Calculated properties

Task: estimate the ωB97X-D3(BJ) result for gaseous GeHF2⁺ (singlet, cation of: difluorogermyl radical).
Answer: harmonic wavenumber (mode 1 of 6 in ascending order) 244 cm-1, harmonic wavenumber (mode 2 of 6 in ascending order) 511 cm-1, harmonic wavenumber (mode 3 of 6 in ascending order) 638 cm-1, harmonic wavenumber (mode 4 of 6 in ascending order) 832 cm-1, harmonic wavenumber (mode 5 of 6 in ascending order) 875 cm-1 and harmonic wavenumber (mode 6 of 6 in ascending order) 2282 cm-1

Task: estimate the rev-vdW-DF2 result for isolated indium adatom on an unsupported 2H-WSe₂ monolayer (remark: not checked against measurements).
Answer: binding energy of the free neutral atom to the sheet (positive if bound) 0.96 eV